Simulation summary

compound; space group; case; functional; remark; result
MgHgS2; R3m, no. 160; nitrogen on the sulfur site (N_S) (next to 1 Hg and 3 Mg), under +1.5% of biaxial strain in the (0001) plane ({111} on the underlying cubic axes), 25% N; r2SCAN meta-GGA; doubtful: differences from other cells or methods may come from unequal k-meshes, smearings or other settings; largest local magnetic moment (spin contribution) 0.615 μ_B
LaYSe2; P4/mmm; -; r2SCAN meta-GGA; -; "mean density of states in a window of roughly ±0.4 eV centred on EF 0.521 states/eV per atom; maximum zone-centre phonon frequency ω_max of the modelled cell 204.5 cm⁻¹"
Na2In3SnPb2; Pmmm, no. 47; -; PET-OMat-S (machine-learned potential); -; volume per atom 28 A^3/atom
ScInN2; P2/m, no. 10; selenium on the nitrogen site (Se_N) (site 4 of 4), 8.33% Se; r2SCAN meta-GGA; -; "calculated largest energy gap near the Fermi level 1.592 eV; calculated E_LUMO − E_HOMO 0.000 eV"